Calculated properties

According to DFT (r2SCAN), an O atom (bonded to 2 In and 1 Ga; 2.91 Å from the defect) at an O vacancy (charge 0; the missing O was bonded to 1 In, 1 Ga and 2 Zn; nearest metals Ga at 1.5 Å, Zn at 1.5 Å, In at 2.2 Å, Zn at 2.5 Å and Zn at 3.6 Å) in non-crystalline InGaZnO4 formed by cooling at 3 kelvin per picosecond (remark: such values missed their lab check; a learned potential made the glass) has a C_Q(¹⁷O) of 3.18 MHz and an asymmetry parameter of the nuclear quadrupole interaction of 0.05.